LAK on r2SCAN geometries predicts that an In atom (bonded to 6 O at 2.06 to 2.44 Å) (the lower in coupling of 2 such) in a-In2O3 (melt-quench model no. 6, without defects) (remark: such values missed their lab check, which had only other elements; a learned potential made the glass) has an indium-115 quadrupolar coupling C_Q of -215 MHz.